reactant complex of the gas-phase reaction Ru(C2H5)Cp(CO)2 + Si(CH3)(OSiH3)3 → Ru(C2H5)(CH3)(CO)2 + Si(OSiH3)3(cyclo[CHCHCHCHCH]), singlet; second reactant: a molecular model of a methyl; surface modeled: a low-k organosilicate by PW6B95-D3(BJ)//ωB97X-D3(BJ) (remark: not checked against measurements) → H − H(separated reactants) at 298 K -25.0 kJ mol⁻¹
the reactant complex of the gas-phase protolysis Ta(CH3)3Cl2 + HCOOH → Ta(HCOO)(CH3)3Cl + HCl, singlet by PBE0-D3(BJ)//ωB97X-D3(BJ) (remark: not checked against measurements) → H − H(separated reactants) at 298 K -32.7 kJ mol⁻¹
pre-reaction complex for the gas-phase abstraction reaction CoH(PF$_{3}$)$_{4}$ + Cl → Co(PF$_{3}$)$_{4}$ + HCl, doublet spin state by PW6B95-D3(BJ)//ωB97X-D3(BJ) (remark: not checked against measurements) → H − H(separated reactants) at 298 K -171.4 kJ mol⁻¹
pre-reaction complex for the gas-phase abstraction reaction Al(C$_{2}$H$_{5}$)$_{3}$ + H → Al(C$_{2}$H$_{4}$)(C$_{2}$H$_{5}$)$_{2}$ + H$_{2}$, doublet spin state by r2SCAN-D4//ωB97X-D3(BJ) (remark: not checked against measurements) → H − H(separated reactants) at 298 K -89.3 kJ mol⁻¹
complex of InBrCl$_{2}$ with BBr$_{2}$Cl formed when InCl$_{3}$ and BBr$_{3}$ exchange ligands in the gas phase, S = 0 by PW6B95-D3(BJ)//ωB97X-D3(BJ) (remark: not checked against measurements) → H − H(separated reactants) at 298 K -60.0 kJ mol⁻¹
InCl$_{3}$···CH$_{3}$CH(CH$_{3}$)OH reactant complex on the gas-phase protonolysis pathway to In(CH$_{3}$CH(CH$_{3}$)O)Cl$_{2}$ + HCl, S = 0 by ωB97M-V//ωB97X-D3(BJ) (remark: not checked against measurements) → H − H(separated reactants) at 298 K -103.7 kJ mol⁻¹
the product complex of the gas-phase ligand exchange TiHCl3 + SiH4 → TiH2Cl2 + SiH3Cl, singlet by PBE0-D3(BJ)//ωB97X-D3(BJ) (remark: not checked against measurements) → H − H(separated reactants) at 298 K 71.5 kJ mol⁻¹
reactant adduct in the vapor-phase protolysis step HfFI$_{3}$ + HF → HfF$_{2}$I$_{2}$ + HI, S = 0 by PW6B95-D3(BJ)//ωB97X-D3(BJ) (remark: not checked against measurements) → H − H(separated reactants) at 298 K -27.0 kJ mol⁻¹
product complex of the gas-phase protolysis Nb((CH3)3CN)(N(CH3)2)3 + (CH3)2NNH2 → Nb(CH3N(CH3)NH)((CH3)3CN)(N(CH3)2)2 + HN(CH3)2, S = 0 by PW6B95-D3(BJ)//ωB97X-D3(BJ) (remark: not checked against measurements) → H − H(separated reactants) at 298 K -55.5 kJ mol⁻¹
product complex of the gas-phase ligand exchange Co(tmeda)Cl2 + AlI3 → Co(tmeda)ClI + AlClI2, quartet; tmeda: tetramethylethylenediamine by r2SCAN-D4//ωB97X-D3(BJ) (remark: not checked against measurements) → H − H(separated reactants) at 298 K -148.2 kJ mol⁻¹
the product complex of the gas-phase ligand exchange WBr5 + AlI3 → WBr4I + AlBrI2, doublet by PBE0-D3(BJ)//ωB97X-D3(BJ) (remark: not checked against measurements; strong spin-orbit coupling is left out) → H − H(separated reactants) at 298 K -109.7 kJ mol⁻¹
complex of Mo(C$_{2}$H$_{5}$)$_{2}$Cl$_{2}$ with Zn(C$_{2}$H$_{5}$)Cl formed when Mo(C$_{2}$H$_{5}$)Cl$_{3}$ and Zn(C$_{2}$H$_{5}$)$_{2}$ exchange ligands in the gas phase, triplet electronic state by PW6B95-D3(BJ)//ωB97X-D3(BJ) (remark: not checked against measurements) → H − H(separated reactants) at 298 K -121.8 kJ mol⁻¹
reactant complex of the gas-phase protolysis Pt(MeCp)(CH3)Cl2 + HCl → Pt(MeCp)Cl3 + CH4, S = 0 by r2SCAN-D4//ωB97X-D3(BJ) (remark: not checked against measurements) → H − H(separated reactants) at 298 K -36.4 kJ mol⁻¹
reactant adduct in the vapor-phase protolysis step Hf(CH$_{3}$O)$_{2}$(OH)$_{2}$ + H$_{2}$O → Hf(CH$_{3}$O)(OH)$_{3}$ + CH$_{3}$OH, S = 0 by PW6B95-D3(BJ)//ωB97X-D3(BJ) (remark: not checked against measurements) → H − H(separated reactants) at 298 K -44.8 kJ mol⁻¹
the product complex of the gas-phase ligand exchange MoBr4 + SiH2I2 → MoBr3I + SiH2BrI, triplet by PBE0-D3(BJ)//ωB97X-D3(BJ) (remark: not checked against measurements) → H − H(separated reactants) at 298 K -23.3 kJ mol⁻¹
intermediate of the gas-phase protolysis Ti(N(CH3)2)3Cp + HI → Ti(N(CH3)2)2CpI + HN(CH3)2, singlet electronic state, Ti still bonded to N and H newly bonded to N, no other reacting bonds present by PBE0-D3(BJ)//ωB97X-D3(BJ) (remark: not checked against measurements) → H − H(separated reactants) at 298 K -116.4 kJ mol⁻¹